DFT results

CoFe4 (R-3m, #166), (0001) surface, 4.1 Å thick film / DFT (PBE) / surface energy γ: 2.68 J/m2
ZnHgCdTe3 (P1, #1) / DFT (PBEsol) / mean atomic volume: 32.0 Å³ per atom